Calculated properties

HSE06 ΔSCF on r²SCAN geometries predicts that the (V(O)–F(O)) defect complex in tetragonal germania (charge +1, atom: O with 3 Ge at 1.78 to 1.88 Å, 3.9 Å from the defect) (remark: such values missed their lab check) has a ΔBE(O 1s) vs. defect-free bulk of 0.80 eV. LAK ΔSCF on r²SCAN geometries gives an O atom (neighbours Ga at 2.02 Å (which has 5 O), In at 2.08 Å (5 O), In at 2.10 Å (5 O), Zn at 2.40 Å (5 O); 2.55 Å from the defect) at an O vacancy holding one H (charge -1; as H on metal; the missing O was bonded to 1 In, 1 Ga and 1 Zn; nearest metals In at 1.6 Å, Ga at 1.7 Å, Zn at 2.5 Å, Zn at 2.7 Å and Ga at 3.7 Å) in amorphous InGaZnO4 (remark: not checked against measurements; a learned potential made the glass; metals trap two of the electrons, and in HSE06 such forms are almost never as stable as charge +1; without the cell's charged background, about 0.2 eV higher per unit of positive charge) a ΔE_B(O 1s) with respect to the pristine-film O average of -0.52 eV.